Relaxed structures from a DFT study of the aqueous oxidation of the Ga-P bond of GaCl2(H2O)-PH2 (a cluster model of GaP) by H2O2; 3 further explicit waters, multistep oxidation

They can include metastable forms and fragments. Learned potentials proposed many of the starting structures.

An intermediate (2 Cl, 1 Ga, 12 H, 6 O and 1 P atoms, singlet), relaxed in B3LYP-D4 in a continuum of water:
22
pbc="F F F"
O 1.464 -0.947 -0.588
Ga -0.357 -0.228 -1.179
Cl -1.249 -2.287 -1.089
Cl 0.494 0.521 -3.117
P -2.717 0.626 -1.968
O 2.852 1.323 0.051
O 1.956 1.989 0.961
O -0.569 -0.559 2.608
O 1.301 -2.292 1.679
O -0.373 0.903 0.32
H 1.436 -1.484 0.264
H 2.073 -0.189 -0.405
H -3.143 0.027 -3.17
H -2.918 1.987 -2.28
H 2.891 1.929 -0.713
H 1.061 1.593 0.719
H -1.455 -0.949 2.649
H -3.842 0.384 -1.153
H 0.623 -1.72 2.126
H 2.103 -2.208 2.216
H -0.568 -0.004 1.786
H -1.063 1.584 0.285

An intermediate (2 Cl, 1 Ga, 12 H, 6 O and 1 P atoms, singlet), relaxed in B3LYP-D4 in a continuum of water:
22
pbc="F F F"
O 0.409 -1.253 1.234
Ga -0.917 0.207 0.739
Cl -2.461 -1.334 0.16
Cl -0.968 0.988 2.854
P -2.452 2.068 -0.055
O 0.455 0.802 -0.467
O 0.138 2.039 -1.142
O 0.812 -0.964 -2.498
O 2.797 -0.274 1.94
O 0.894 -2.997 -0.703
H 0.576 -1.939 0.52
H 1.301 -0.896 1.503
H -2.107 3.411 0.18
H -2.809 2.099 -1.416
H 0.653 -0.288 -1.788
H 0.624 2.698 -0.615
H 0.011 -0.951 -3.044
H 0.84 -2.357 -1.46
H -3.726 2.017 0.546
H 2.821 -0.025 2.878
H 2.959 0.556 1.463
H 0.152 -3.607 -0.829

The products' complex (2 Cl, 1 Ga, 12 H, 6 O and 1 P atoms, singlet), relaxed in B3LYP-D4 in a continuum of water:
22
pbc="F F F"
O -1.685 -0.144 0.267
Ga -0.96 -1.463 -0.92
Cl -1.585 -0.89 -2.954
Cl -1.825 -3.387 -0.284
P -0.381 2.659 -1.666
O 1.774 1.113 0.164
O -1.354 2.257 -0.581
O -0.728 -0.379 2.647
O 0.862 -1.368 -0.636
O 1.346 -1.984 1.976
H -1.544 0.814 -0.045
H 2.444 1.407 -0.47
H 0.288 1.588 -2.276
H 0.635 3.525 -1.233
H 2.204 -1.612 2.229
H 1.264 -1.81 1.004
H -1.326 -0.853 3.247
H -0.999 3.342 -2.728
H 1.383 -1.849 -1.298
H 1.475 0.238 -0.177
H 0.048 -0.985 2.507
H -1.339 -0.22 1.227
